formula & symmetry & system & functional & remark & result \\
\hline
intermetallic AgCu & #11 & ε_[001] = -1.5%, uniaxial & MACE-MPA-0 (machine-learned potential) & - & volume 15.1 Å³/atom \\
intermetallic PdGa$_{5}$ & #140 & sheared by +2.25% between the [110] and [001] axes & MVS & - & density of states within about 0.4 eV of the Fermi level 0.233 states/eV per atom \\
intermetallic Sc$_{2}$AgZn & #51 & +1% isotropic strain within the (001) plane & r²SCAN & - & computed band gap 0.00 eV \\
intermetallic Ni$_{2}$Al$_{3}$ & #164 & lattice parameters set to Rh$_{2}$Al$_{3}$ values & HSE & - & elastic constant C33 185.8 GPa; elastic constant C44 74.25 GPa; Poisson's ratio (Hill average) 0.161; longitudinal speed of sound in a polycrystal 6.409 km/s; transverse speed of sound in a polycrystal 4.074 km/s; elastic Debye temperature 538.9 K \\
Ti3Ga & I4/mmm & - & r²SCAN & - & lattice constant a 3.899 Å; lattice constant c 8.548 Å; density 5.451 g/cm³; mean distance to the nearest neighbour 2.757 Å; shortest distance from Ti to its first shell of neighbours 2.757 Å; longest distance from Ti to its first shell of neighbours 2.893 Å \\
titanium telluride (Ti$_{2}$Te) & #63 & - & r²SCAN & doubtful: it includes the strain energy of another functional's geometry & energy of formation -0.45 eV/atom \\
yttrium titanium nitride (Y$_{5}$Ti$_{3}$N$_{8}$) & #166 & ε_[1$\bar{1}$00] = -0.8%, uniaxial & r²SCAN & - & mean transverse strain 0.168 % \\
intermetallic Na$_{2}$AgPd$_{3}$Al$_{4}$ & #115 & - & revTPSS & doubtful: it includes the strain energy of another functional's geometry & energy of formation -0.26 eV/atom \\
intermetallic LaRuAuGa$_{2}$ & #129 & - & optPBE-vdW & - & energy of formation -0.54 eV/atom \\
intermetallic WAu$_{5}$ & #189 & -1.2% isotropic strain within the (0001) plane & r²SCAN & - & reflectance at 589 nm 51.12 %; refractive index at 589 nm 3.577; extinction coefficient at 589 nm 2.885; refractive index at 193 nm 1.479; extinction coefficient at 193 nm 2.060 \\
aluminum tungsten oxide (Al$_{2}$WO$_{6}$) & #162 & - & GGA-PBEsol & - & hole mass (harmonic mean over directions) 0.804 m_e; shear modulus (Hill average) 172.4 GPa; Young's modulus (Hill average) 422.8 GPa; elastic constant C11 460.3 GPa; elastic constant C12 144.4 GPa \\
magnesium nickel oxide (Mg$_{5}$Ni$_{3}$O$_{8}$) & #166 & 120° magnetically ordered state & DFT-LDA & - & net moment 0.00 μB/atom \\